First-principles data

According to rev-vdW-DF2, an ordered monolayer of the thiol C11H24OS (R-SH → RS* + H*, R = 11-hydroxyundecyl, H* on a surface anion) on bare rutile TiO2(110) (2.61 molecules per nm², 1 per cell) (remark: this kind of calculation missed its lab check; sensitive to the slab's thickness) has a SAM thickness (uncoated surface's top atom to molecules' top atom, H atoms excluded) of 7.7 Å.